{"formula": "orthorhombic CoMoO(PO4)", "sg": "Pnma", "xc": "r²SCAN+U", "formation enthalpy [eV atom⁻¹]": -2.1}
{"formula": "triclinic MnMo2O8", "sg": "P-1", "xc": "r²SCAN+U", "formation enthalpy [eV atom⁻¹]": -1.8}
{"formula": "Sc2RhAgBi2", "sg": "P-4m2", "xc": "r²SCAN+rVV10", "formation enthalpy [eV atom⁻¹]": -0.7}
{"formula": "orthorhombic LiVMoCl6", "sg": "Fdd2", "xc": "PBE", "formation enthalpy [eV atom⁻¹]": -1.2}
{"formula": "monoclinic KAlTe2", "sg": "P2_1/c", "xc": "r²SCAN+rVV10", "formation enthalpy [eV atom⁻¹]": -0.9}
{"formula": "orthorhombic CaGe2F6", "sg": "Pmn2_1", "xc": "PBE", "formation enthalpy [eV atom⁻¹]": -2.7}
{"formula": "tetragonal Ir2VGa", "sg": "I4/mmm", "xc": "r2SCAN", "formation enthalpy [eV atom⁻¹]": -0.5}
{"formula": "tetragonal BaHgCrF4", "sg": "P4/nmm", "xc": "r²SCAN+U", "formation enthalpy [eV atom⁻¹]": -2.9}
{"formula": "orthorhombic Ca(OH)2·H2O", "sg": "Cmc2_1", "xc": "r²SCAN+D3", "formation enthalpy [eV atom⁻¹]": -1.7}
{"formula": "monoclinic Ti2Nb4C", "sg": "C2/m", "xc": "r²SCAN+rVV10", "formation enthalpy [eV atom⁻¹]": -0.3}
{"formula": "triclinic LaI2Br", "sg": "P-1", "xc": "r²SCAN+rVV10", "formation enthalpy [eV atom⁻¹]": -1.9}
{"formula": "hexagonal Rb2OsO4", "sg": "P6_3/mcm", "xc": "r2SCAN", "formation enthalpy [eV atom⁻¹]": -1.6}